| formula | system | theory | remark | result |
|---|---|---|---|---|
| HCHO on Al-terminated ZrAl3(110) with the ZrAl₃-type (D0₂₃) structure | - | RPBE//rev-vdW-DF2 | the same calculation in rev-vdW-DF2 missed its lab check | adsorption energy (negative if bound) -1.34 eV; formation energy (against CH4(g), H2O(g) and H2(g)) 1.03 eV |
| TaF5 on Al-terminated Al3Ta(110) with a preadsorbed C2H5 density of 5.0 × 10¹⁴ cm⁻² | cell cross-section 1.4 nm^2 | rev-vdW-DF2 | this method missed its lab check on clean surfaces; the layer rearranges into a higher form than its reference, and a lower one may exist | adsorption energy (negative if bound) -0.69 eV; change in adsorption energy from the clean surface (positive if weaker) 1.52 eV |